Calculated properties

When dissociation of adsorbed CH3CH into CH3C* and H* on Al-terminated θ-CuAl2(001) is calculated with RPBE//rev-vdW-DF2 (remark: not checked against measurements), the reaction energy (each species adsorbed separately) is 0.33 eV. When CH3NC(CH2)NCH3_ad → CH3NC(CH2)NCH2_ad + H_ad on RhSi(011) (MnP-type, Si-terminated, axes b < a < c) is calculated with RPBE//rev-vdW-DF2 (remark: not checked against measurements), the reaction energy (each species adsorbed separately) is 0.70 eV. When the fragmentation of gaseous WCl3(NH2) into WCl3 and NH2⁻ upon electron capture is calculated with B2GP-PLYP-D3(BJ)//ωB97X-D3(BJ) (remark: not checked against measurements), the thermochemical threshold energy at 0 K is 3.02 eV. When CHCHCCCHCH adsorbed on Si-terminated IrSi(011) (axes b < a < c) is calculated with optB88-vdW//rev-vdW-DF2 (remark: the same calculation in rev-vdW-DF2 missed its lab check), the formation energy (against CH4(g) and H2(g)) is 6.88 eV. When a body-centered cubic Mo0.833Re0.167 random alloy midway through 1/2[1-11] slip on the (110) plane (without segregation) is calculated with r2SCAN (remark: rough), the expansion normal to the fault is 0.16 Å. When an interstitial N atom in orthorhombic TiSi2 (titanium disilicide) (Fddd) (with a the shortest axis and c the longest) is calculated with r2SCAN, the relaxation volume (192-site supercell) is 10.0 Å³, the distance from the defect atom to the nearest Si atom is 1.74 Å and the Bader charge of the N defect atom is -2.22 e. We ran optB88-vdW//rev-vdW-DF2 on the reaction C2H5* → CH3* + CH2* on Rh(211) (remark: the same calculation in rev-vdW-DF2 missed its lab check) and found that its activation barrier from the adsorbed reactant is 0.99 eV. When an interstitial O atom in cubic ordered InAs0.25P0.75 (P-43m) (an ordered alloy) is calculated with DD-RSH-CAM (remark: a lower state may be missing; this method missed its lab check), the only stable charge is 0.00 e. When a surface step running in the [010] direction on the (100) facet with aluminum termination of cubic RuAl (ruthenium aluminide) (Pm-3m) (unreconstructed, one layer high, from the vicinal (301) surface with terraces 8.9 Å wide, second lowest-energy edge termination in PBEsol at midway chemical potentials, whose least coordinated atom is Al with 8 neighbours, with 0.5 fewer Al atoms per period than the crystal and its terraces would have, for the Al atom with 8 neighbours within 3.09 Å) is calculated with PBEsol, the outward displacement from the bulk site (normal to the vicinal surface) is -0.16 Å and the mean change in its bond lengths from the bulk is -2.3 %. We ran rev-vdW-DF2 on an ordered monolayer of the thiol C11H24OS (R-SH → RS* + ½ H2, R = 11-hydroxyundecyl) on clean Co(0001) (3.81 molecules per nm², 1 per cell) (remark: not checked against measurements) and found that its reaction energy per molecule (from the uncoated surface and the gas, negative if favourable) is -2.61 eV, its reaction energy per area (from the uncoated surface and the gas, negative if favourable) is -9.9 eV/nm² and its work function of the uncoated surface is 5.22 eV. We ran r2SCAN on the H interstitial at the SiO2/Si0.75Ge0.25(001) interface (Si0.75Ge0.25 strained to Si) (6.8 Å into the Si0.75Ge0.25 from interface 2, bonded to 1 Ge + 1 Si at charge +1, bonded to 1 Si at charge -1) (remark: one site in one model; its depth differs with its charge; the same calculation in HSE06 missed its lab check) and found that its effective correlation energy U (charge 0) is -0.40 eV. When gaseous Ni(EtCp)⁺ (triplet, cation of: (ethylcyclopentadienyl)nickel) is calculated with B2GP-PLYP-D3(BJ)//ωB97X-D3(BJ) (remark: the singlet is spin-contaminated, so the true gap is probably about twice this; a ground state's spin is unsure), the electronic energy of the singlet relative to the triplet is -0.13 eV. We ran transition-state theory on optB88-vdW//r2SCAN+rVV10 on Mo(CO)6 adsorbed on a full inhibitor layer of trimethoxy(phenyl)silane (bound by SiPh(OMe)3 + H* → SiC8H11O2* + CH4O; 2.1 per nm²) on a-SiO2 slab with 4.1 surface OH per nm² (1.45 nm² cell) (remark: not checked against measurements; one patch of a glass that a learned potential made; the slab has a lower form; with estimated vibrations) and found that its Arrhenius activation energy of molecular desorption (250 °C) is 0.70 eV, its log10 of the rate constant of molecular desorption in s⁻¹ (150 °C) is 8.0, its log10 of the rate constant of molecular desorption in s⁻¹ (250 °C) is 9.7 and its log10 of the rate constant of molecular desorption in s⁻¹ (350 °C) is 10.7. We ran transition-state theory on rev-vdW-DF2//r2SCAN+rVV10 on the reaction N-[C3H7Cl2Si]* + HfCl4 → N-HfCl3* + [C3H7Cl2Si]Cl at a full inhibitor layer of trichloro(propyl)silane (bound by Si(nPr)Cl3 + H* → SiC3H7Cl2* + HCl; 2.6 per nm²), less one molecule per cell, on amorphous Si3N4 with 4.3 NH2 and 4.3 NH per nm² (1.16 nm² cell, gas at 10 Pa) (remark: not checked against measurements; an unconfirmed saddle; its edge-sharing tetrahedra may be unusually reactive; one patch of a glass that a learned potential made; the slab has a lower form; with estimated vibrations) and found that its log10 of the net rate per site in s⁻¹, ignoring competing reactions (150 °C) is -15.3, its log10 of the net rate per site in s⁻¹, ignoring competing reactions (250 °C) is -12.7 and its log10 of the net rate per site in s⁻¹, ignoring competing reactions (350 °C) is -10.9. We ran PBEsol ΔSCF on r2SCAN geometries on W substituting for Ga in wurtzite gallium(III) nitride (P6_3mc) (charge +3, atom: Ga with 4 N at 1.91 to 2.08 Å, 3.3 Å from the defect) (remark: such values missed their lab check, which had only other elements) and found that its core-level Ga 2p binding-energy shift (relative to the perfect crystal) is 1.35 eV. When a Hf atom (bonded to 4 Cl, and to 2 O of the surface) of intact adsorbed HfCl4 on clean amorphous InGaZnO4 surface (coverage 0.86 per nm²) is calculated with PBEsol ΔSCF on r2SCAN+rVV10 geometries (remark: not checked against measurements; one small patch, and a learned potential made the glass; less sure for a transition metal in a compound), the core-level Hf 4f7/2 binding-energy shift (relative to Hf bonded to 4 Cl in gaseous HfCl4) is -1.23 eV.